Computed values

formula & symmetry & theory & result \\
\hline
IrPd4Pt4 & I4/mmm & r2SCAN + SOC & magnetocrystalline anisotropy constant -13.6 MJ/m³; MCA energy -12 meV per magnetic atom; spin magnetization 0.36 T \\
Ca2TiTaN4 & P2/m & r2SCAN meta-GGA & second-order elastic constant C46 11.1 GPa \\